Ga-for-Si substitution at plane 3, site 1 (4-fold coordinated by Si) in a-Ti0.50Si0.50-on-Si contact sample 14 by PET-MAD (a learned potential, unrelaxed) => E_seg (bulk → site) -0.536 eV